First-principles data

- CuAu-type NbIr, Na replacing Ir (NaIr), 1/16 substitution: r2SCAN lattice parameter along the a axis 2.880 Å, unit-cell edge length c 3.863 Å, mean dopant-site bond length (CN = 12) 2.908 Å, ΔV/V (per-atom volumes) 1.128 %